Computed values

Q: What does HSE06 give for Mo_i in m-HfO2 (charge +2, spin 1, about Ci symmetry, nucleus: Mo with 6 O at 2.05 to 2.37 Å and 2 Hf at 2.56 Å, part of the defect and with the most spin) (remark: transition-metal guests' couplings missed their lab check; the ground state is unsure; the orbital term is left out, and may be large)?
A: The isotropic ⁹⁵Mo hyperfine coupling a is 65.8 MHz and the axial ⁹⁵Mo hyperfine coupling b (A∥ = a + 2b) is 12.5 MHz.